First-principles data

the second transition state in the aqueous cleavage of the Sn-N bond of Sn(OH)3-NHSn(OH)3 (a cluster model of the oxidised surface of a nitride of Sn) by H2O2 (keeping its O-O bond), 3 further explicit waters, etchant at 1 mol/L, a path on which the metal first binds the new group; at this point: Sn-N breaks and H transfer; B3LYP-D4/C-PCM; d(Sn–N) for the bond to the leaving group 3.083 angstrom; absolute value of the imaginary frequency 71 cm-1